Rh(111) (clean surface), surface Rh atom (bonded to 9 Rh, and to C and Co of the adsorbate; 0.2 Å above the adsorbate-free surface's top heavy atom; one of 2 alike) beside reacted dicobalt hexacarbonyl tert-butylacetylene (split into C10H10Co2O4 (on Rh) and 2 × CO (on Rh)), adsorbate coverage of 1.01 per nm² by r2SCAN ΔSCF on r2SCAN+rVV10 geometries (remark: its lab check passed, but had no case like this; other products may be lower) => Rh 3d5/2 BE (vs. EF, one-point calibration to experiment) 306.94 eV, Rh 3d5/2 core-level shift with respect to the substrate line -0.28 eV, initial-state contribution to the Rh 3d5/2 core-level shift relative to the substrate peak -0.45 eV, final-state contribution to the Rh 3d5/2 core-level shift relative to the substrate peak 0.17 eV